[HSE] Mg2SnSiAs4 [I-4]: formation energy = -0.41 eV per atom